r2SCAN predicts that rhombohedral V6MnFe3 [R-3m] has a shear modulus of elasticity of 83 GPa and an E-modulus of 207 GPa.

r2SCAN predicts that orthorhombic copper(III) oxide (011) [Fdd2] (remark: may be polar) has a surface formation energy of 0.9 J/m².